With HSEsol, we obtain for a Ga-for-Al substitution (12-fold site) in Al3C (R-3m) (substituted fraction x = 1/21) a density of states within about 0.4 eV of the Fermi energy of 0.210 states/eV per atom.
Calculations on a neutral N vacancy in ScCoBN (P4/nmm) (32-atom cell) with LDA yield a density of states within about 0.4 eV of the Fermi energy of 0.423 states/eV per atom.
With LDA, we obtain for Hf4InN3 (P63/mmc) a density of states within about 0.4 eV of the Fermi energy of 0.248 states/eV per atom.
Calculations on La2CuAl3 (P6_3/mmc) with SG4 yield a density of states within about 0.4 eV of the Fermi energy of 0.564 states/eV per atom.
Calculations on a neutral Si vacancy (next to 2 Co, 4 Ni and 3 Pt) in CoPt4Ni3Si4 (Pm) (24-atom cell) with GGA-PBEsol yield a density of states within about 0.4 eV of the Fermi energy of 0.605 states/eV per atom.
Calculations on a Fe-for-Ru substitution in L21 NbRu2Al (substituted fraction x = 1/16) with HISS yield a density of states within about 0.4 eV of the Fermi energy of 0.009 states/eV per atom.
Calculations on a Ge-for-Al substitution (10-fold site) in LaMn4Al8 (C2/m) (substituted fraction x = 1/16) with GGA-PBEsol (remark: not the ground state) yield a density of states within about 0.4 eV of the Fermi energy of 0.709 states/eV per atom, a near-EF spin polarization of -14.49 %, a net μ_spin per cell of 17.07 Bohr magnetons and a largest on-site spin moment of 2.226 Bohr magnetons.
With HSE, we obtain for a neutral Hf-on-Sc antisite in ScHfCu (I4mm) (27-atom cell) a density of states within about 0.4 eV of the Fermi energy of 0.860 states/eV per atom.
Calculations on a neutral vacant W site (next to 5 V and 9 W) in V3W5 (P4/mmm) (32 atoms per supercell) with r²SCAN yield a density of states within about 0.4 eV of the Fermi energy of 0.705 states/eV per atom.
Calculations on Ba2Pt3AuGa4 (P-4m2) with HSE yield a density of states within about 0.4 eV of the Fermi energy of 0.460 states/eV per atom.
With r2SCAN+rVV10, we obtain for neutral Mo on the S site (site 6 of 7) in TiMo3S7Te (P3m1) (36 atoms per supercell) a density of states within about 0.4 eV of the Fermi energy of 0.284 states/eV per atom, a near-EF spin polarization of 45.41 %, a net μ_spin per cell of 3.995 Bohr magnetons and a largest on-site spin moment of 1.935 Bohr magnetons.
With OFR2, we obtain for YTaCo4B4 (P4/mmm) a density of states within about 0.4 eV of the Fermi energy of 0.507 states/eV per atom.
With r²SCAN, we obtain for Mg11YCu (C2/m) (remark: doubtful) a density of states within about 0.4 eV of the Fermi energy of 0.458 states/eV per atom.
With GGA-PBEsol, we obtain for Sr3CaSc2Ag8Ge6 (Fmm2) a density of states within about 0.4 eV of the Fermi energy of 0.456 states/eV per atom and a mixing enthalpy with respect to P-4m2 Ca2ScAg4Ge3 and P-4m2 Sr2ScAg4Ge3 of 1.840 meV/atom.
Calculations on a neutral vacant Ni site in ScPdNi2 (P4/mmm) (32 atoms per supercell) with r²SCAN yield a density of states within about 0.4 eV of the Fermi energy of 0.652 states/eV per atom, a near-EF spin polarization of -51.14 % and a largest on-site spin moment of 0.468 Bohr magnetons.
Calculations on Ti2TaRu4Al (R3m) with GGA-PBEsol yield a density of states within about 0.4 eV of the Fermi energy of 0.179 states/eV per atom.
With optB88-vdW, we obtain for a Cl-for-Se substitution (site 2 of 7) in ordered HfSe1.75Te0.25 (P3m1) (doped with 14.3% chlorine) a density of states within about 0.4 eV of the Fermi energy of 0.272 states/eV per atom.
Calculations on neutral Ag on the Pd site (site 2 of 5) in MnPd14Ag (P4/mmm) (32 atoms per supercell) with GGA-PBEsol yield a density of states within about 0.4 eV of the Fermi energy of 1.289 states/eV per atom, a near-EF spin polarization of 4.16 %, a net μ_spin per cell of 11.37 Bohr magnetons and a largest on-site spin moment of 3.978 Bohr magnetons.
With HSE, we obtain for a neutral Ti-on-Cr antisite (next to 3 C and 3 N) in Ti4Cr2C3N3 (P3m1) (48-atom cell) a density of states within about 0.4 eV of the Fermi energy of 0.140 states/eV per atom, a near-EF spin polarization of -43.29 %, a net μ_spin per cell of 16.72 Bohr magnetons and a largest on-site spin moment of 2.532 Bohr magnetons.
Calculations on Ti2Ru (P4/mmm) with OFR2 yield a density of states within about 0.4 eV of the Fermi energy of 0.822 states/eV per atom.
Calculations on a Ga-for-Al substitution (site 3 of 4) in Ti3Al7 (P-1) (substituted fraction x = 1/21) with HSE yield a density of states within about 0.4 eV of the Fermi energy of 0.344 states/eV per atom.
With TM, we obtain for Mg19Sn2In3 (P1) (intermediate pair configuration) a density of states within about 0.4 eV of the Fermi energy of 0.441 states/eV per atom.
With HSEsol, we obtain for substitutional Er in face-centered cubic iridium (substituted fraction x = 1/27) a density of states within about 0.4 eV of the Fermi energy of 0.701 states/eV per atom, a near-EF spin polarization of 1.75 % and a largest on-site spin moment of 2.974 Bohr magnetons.
Calculations on Mg3Rh3Ge (R-3m) with LDA (VWN) yield a density of states within about 0.4 eV of the Fermi energy of 0.231 states/eV per atom.